Calculated properties

low-density a-InGaZnO4 model with ρ = 5.53 g·cm⁻³, Ga atom (bonded to 4 O; 3.93 Å from the defect) at interstitial H (charge +1; as a hydroxyl; nearest metals Ga at 2.3 Å, Zn at 2.6 Å, Zn at 2.9 Å, Zn at 3.6 Å and Zn at 3.6 Å) by LAK on r²SCAN geometries (remark: such values missed their lab check; a learned potential made the glass; includes a lasting rearrangement of the glass) -> quadrupole coupling C_Q of ⁷¹Ga 17.0 MHz